{"formula": "PdTa2S5Se", "sg": "Cm", "case": "sheet, 1 layer", "xc": "PBE+D3(BJ)", "energy of formation [eV/atom]": -0.82}